Simulation summary

crystal	space group	method	calculated electronic band gap [eV]
Sn3C2	Imm2	r²SCAN+rVV10	0.00